RhO(PO<sub>4</sub>) (C2/c, No. 15) by DFT-r2SCAN -> formation energy per atom -1.42 eV per atom
Li<sub>2</sub>Nb<sub>4</sub>O<sub>11</sub> (C2/c, No. 15) by DFT-r2SCAN -> formation energy per atom -2.80 eV per atom